Simulation summary

alpha-bismuth iron oxide
functional: HSE
calculated maximum bandgap in the neighbourhood of the Fermi energy: 3.514 eV
calculated gap between the highest occupied and lowest unoccupied levels: 3.514 eV
largest local magnetic moment (spin contribution): 4.065 μB
experimental value: ordered moment 3.75 μB (R3c, for Fe)

Zr₃AlC₂ MAX phase [P6₃/mmc], Ga at the Al position (Ga_Al), site fraction 1/6
functional: N12
mean density of states in a window of roughly ±0.4 eV centred on EF: 0.314 states/eV per atom

LiAgSO4 [I-4]
functional: LDA+U
calculated maximum bandgap in the neighbourhood of the Fermi energy: 2.759 eV
calculated gap between the highest occupied and lowest unoccupied levels: 2.759 eV

K₂NaFeO₃ [Cmme], S at the O position (S_O) (next to 1 Fe), site fraction 1/12
functional: HSE
remark: doubtful
ΔE_sub: 1.16 eV

AuSnInSe₃ [Cmcm], (110) surface plane, film 11.5 angstroms in thickness
functional: GAM
remark: doubtful: it includes the strain energy of another functional's geometry
surface energy σ: 0.12 J/m^2

LiCdInSe₃ [Cm]
functional: rMS-RPBEl
CBM effective mass: 0.18 m0

CdSn₂O₂Br₂ [C2/m], free-standing 2D crystal, 2 monolayers
functional: HSE
E_vac − E_VBM: 6.31 eV

Ni₂AuIn₂ [P4/mbm]
functional: BLYP
mean density of states in a window of roughly ±0.4 eV centred on EF: 0.498 states/eV per atom

HgIn₂PbCl₄ [C2/m], (010) surface plane, film 6.5 angstroms in thickness
functional: HSE
E_vac − E_VBM: 5.73 eV

1T-VSe2 [P-3m1], Al substituting for V, 1 in 9
functional: r²SCAN
mean density of states in a window of roughly ±0.4 eV centred on EF: 0.501 states/eV per atom
spin polarization ratio near the Fermi energy: 65.34 %
total spin magnetic moment of the cell: 8.153 μB
largest local magnetic moment (spin contribution): 1.379 μB

YPd₆Al [P4/mmm]
functional: r²SCAN
mean density of states in a window of roughly ±0.4 eV centred on EF: 0.618 states/eV per atom

LuVO₃ perovskite, (100) surface plane, film 5.5 angstroms in thickness
functional: GGA-PBEsol
mean density of states in a window of roughly ±0.2 eV centred on EF: 0.571 states/eV per atom
spin polarization ratio near the Fermi energy: 99.79 %

RbCo₂Se₂ [I4/mmm], (101) surface plane, film 7.4 angstroms in thickness
functional: GGA-PBEsol
work function: 3.44 eV

Hf₃Si₂ [P4/mbm], (100) surface plane, film 17.4 angstroms in thickness
functional: GGA-PBEsol
work function: 3.90 eV

LiCuAg2ZrSe4 [P-42m]
functional: TM
average volume per atom: 23.6 Å^3/atom

Ru5Co [P-3m1], Cu substituting for Co, 25% Cu
functional: r²SCAN
remark: doubtful
total spin magnetic moment of the cell: 4.931 μB